DFT results

We ran r²SCAN on Si-site Co at the (011) twin boundary in the C54 phase of TiSi2 (substituted atom: Si, distance to boundary plane: 2.0 Å, area per solute: 1.13 nm², axis convention: a < b < c) (remark: not checked against measurements) and found that its solute segregation energy, referenced to a substitutional site in bulk TiSi2 (negative values favour segregation) is -0.28 eV.